Calculated properties

Within r2SCAN+rVV10, substitutional Re at the W site in a freestanding 2H-WSe₂ monolayer under a compressive biaxial strain of 2% (remark: a lower bound, as the guest's own compounds aren't counted; not checked against measurements) is found to have an E_form (neutral, W-rich, hcp Re reservoir) of 1.56 eV and an E_form (neutral, Se-rich, hcp Re reservoir) of -0.03 eV.

S adatom on free-standing monolayer 2H-MoS₂ was studied in rev-vdW-DF2 (remark: not checked against measurements), where its E_f^0 referenced to α-sulfur equals 1.03 eV, its neutral-state formation energy at the Mo-rich chemical potential limit equals 2.37 eV and its neutral-state formation energy at the S-rich chemical potential limit equals 1.03 eV.

Within rev-vdW-DF2, Zr_W point defect in suspended monolayer 2H-WS₂ (remark: a lower bound, as the guest's own compounds aren't counted; not checked against measurements) is found to have an E_form (neutral, W-rich, hcp Zr reservoir) of -0.43 eV and an E_form (neutral, S-rich, hcp Zr reservoir) of -2.92 eV.